Q: What does r2SCAN meta-GGA give for orthorhombic NiRh3B2 (Ibam, no. 72)?
A: The Ni 3d orbital occupancy per atom is 8.8, the centroid of the occupied Ni 3d PDOS (EF = 0) is -1.76 eV, the Rh 4d orbital occupancy per atom is 8.2, the centroid of the occupied Rh 4d PDOS (EF = 0) is -3.20 eV, the B 2p orbital occupancy per atom is 2.4 and the centroid of the occupied B 2p PDOS (EF = 0) is -4.61 eV.

Q: What does r2SCAN meta-GGA give for Pd6GaAs (P4/mmm)?
A: The Im ε_inter at ħω = 0.5 eV is 45, the Im ε_inter at ħω = 0.75 eV is 40, the Im ε_inter at ħω = 1 eV is 43, the Im ε_inter at ħω = 1.25 eV is 58, the Im ε_inter at ħω = 1.5 eV is 43 and the Im ε_inter at ħω = 2 eV is 39.

Q: What does r2SCAN+rVV10 give for orthorhombic KPtPaSe3 (Cmcm, no. 63)?
A: The energy above hull (E_hull) is 11 meV atom⁻¹, the E_coh is 5.01 eV atom⁻¹, the theoretical density is 7.66 g/cm³ and the ΔHf (incl. SOC) is -1.337 eV atom⁻¹.

Task: estimate the r2SCAN+rVV10 result for monoclinic Rb2TbTmTe4 (P2/m, no. 10).
Answer: mean atoms-in-molecules (AIM) basin volume for Rb 29.5 Å^3, mean atoms-in-molecules (AIM) basin volume for Tb 18.4 Å^3, mean atoms-in-molecules (AIM) basin volume for Tm 16.8 Å^3 and mean atoms-in-molecules (AIM) basin volume for Te 49.1 Å^3

Task: estimate the r2SCAN+U+rVV10 result for InCrBr3 (P21/c).
Answer: In 5s orbital occupancy per atom 1.9, barycentre of the filled part of the In 5s band referenced to the valence band edge Ev -2.70 eV, In 5p orbital occupancy per atom 0.9, Cr 3d orbital occupancy per atom 4.6, barycentre of the filled part of the Cr 3d band referenced to the valence band edge Ev -1.81 eV and Br 4p orbital occupancy per atom 5.4

Q: What does r2SCAN+rVV10 give for C2H12B2N2 (P21/c)?
A: The C 2p orbital occupancy per atom is 3.1, the barycentre of the filled part of the C 2p band referenced to the valence band edge Ev is -3.30 eV, the H 1s orbital occupancy per atom is 0.8, the barycentre of the filled part of the H 1s band referenced to the valence band edge Ev is -3.73 eV, the B 2p orbital occupancy per atom is 2.3 and the barycentre of the filled part of the B 2p band referenced to the valence band edge Ev is -1.72 eV.

Q: What does r2SCAN shifted to the HSE06 gap give for monoclinic RbNaCN2 (P2/c, no. 13)?
A: The 589 nm index of refraction with vibration direction nearly normal to (001) is 1.55, the index of refraction for b-polarized light (589 nm) is 1.71 and the 589 nm refractive index along an indicatrix axis inclined at 5° to a is 1.91.

Q: What does r2SCAN meta-GGA give for monoclinic CuCdGaS3 (Cm, no. 8)?
A: The Bader partial charge averaged over Cu sites is 0.53 e, the Bader partial charge averaged over Cd sites is 0.92 e, the Bader partial charge averaged over Ga sites is 1.29 e and the Bader partial charge averaged over S sites is -0.92 e.